GaAl<sub>6</sub>NP<sub>6</sub> (Cm), aluminum-site mercury (site 2 of 6), 1-in-18 replacement
functional: PET-OMAD-S (machine-learned potential)
substitution energy E<sub>sub</sub>: 2.1 eV

ordered LaPd<sub>2</sub>Ge<sub>1.5</sub>Si<sub>0.5</sub> (P-4m2), neutral vacant lanthanum site, supercell size: 30 atoms
functional: HSE12s
density of states within about 0.4 eV of the Fermi energy: 0.412 states/eV per atom

orthorhombic CaPtH₄ (Immm), (100) facet, film 9.6 angstroms in thickness
functional: DFT (PBEsol)
surface formation energy: 0.6 J/m^2

ScInCrO6 (Fmm2)
functional: DD-r2SCANH
computed VBM–CBM gap: 3.4 eV

GeSi<sub>2</sub> (Pmna), (001)-oriented surface, hydrogen-terminated film, 8.3 Å thick
functional: DFT (PBEsol)
computed VBM–CBM gap: 1.1 eV

NpB<sub>12</sub> (Fm-3m), (001)-oriented surface, thickness t = 11.1 Å
functional: HSE06 hybrid DFT
net magnetic moment μ: 0.3 μB per atom

CoPdNi (C2/m), (100)-oriented surface, thickness t = 10.6 Å
functional: r2SCAN+rVV10
WF: 4.7 eV

Ba<sub>3</sub>YSb<sub>3</sub> (C2/c), barium-site strontium (4-fold site), 1-in-12 replacement
functional: HSE06 hybrid DFT
computed widest gap in the density of states around E<sub>F</sub>: 0.764 eV
computed E<sub>LUMO</sub> − E<sub>HOMO</sub>: 0.764 eV

Fe<sub>2</sub>Al<sub>3</sub>Si (Fd-3m), aluminum-site arsenic, 1-in-12 replacement
functional: DFT-LDA
remark: doubtful: it includes the strain energy of another functional's geometry
substitution energy E<sub>sub</sub>: 1.2 eV

wurtzite AlAs (P6<sub>3</sub>mc), (11-20)-oriented surface, thickness t = 10.0 Å
functional: r2SCAN meta-GGA
conduction band minimum below the vacuum level: 3.7 eV
expt.: AlAs (F-43m): electron affinity = 3.5 eV (approximate value)

Pt<sub>4</sub>Cu (R-3m)
functional: r2SCAN meta-GGA
cell volume per atom: 15 Å3/atom

ZrTi<sub>2</sub>VSi<sub>8</sub> (Amm2), neutral vacant silicon site (next to 4 Si, 2 Ti and 2 V), supercell size: 36 atoms
functional: r2SCAN+rVV10+SOC
density of states within about 0.4 eV of the Fermi energy: 0.301 states/eV per atom